Calculated properties

compound & method & remark & Ed (hopping, second easiest direction) [eV] & energy barrier for the exchange mechanism with a surface atom [eV] \\
\hline
one adsorbed Ni atom on a (110)-oriented Cu substrate compressed by 1.5% along both in-plane directions & RPBE & not checked against measurements & 1.457 & 0.245 \\